Calculated properties

At the r2SCAN+rVV10 level, PtICl(11-20) surface in R-3m shows a surface energy per unit area of 0.15 J/m^2.
According to r²SCAN, BaTa4O6(100) surface in P4/mmm has a surface energy per unit area of 1.55 J/m^2.
At the r²SCAN level, the (010) surface of SrCu2GeSe4 in Ama2 shows a surface energy per unit area of 0.48 J/m^2.
According to r²SCAN, GdPd5(131) surface in Cmmm has a surface energy per unit area of 1.40 J/m^2.
According to r²SCAN, the (310) surface of Sr3Nb4O12 in Im-3 has a surface energy per unit area of 1.35 J/m^2.
According to r²SCAN, Sc3Ni2(001) surface in P-1 (non-spin-polarized) has a surface energy per unit area of 1.37 J/m^2.
According to r²SCAN, Ti5Al2CN2(01-15) surface in R3m has a surface energy per unit area of 2.07 J/m^2.
At the r²SCAN level, AgCuAl2S4(105) surface in I-42m shows a surface energy per unit area of 0.58 J/m^2.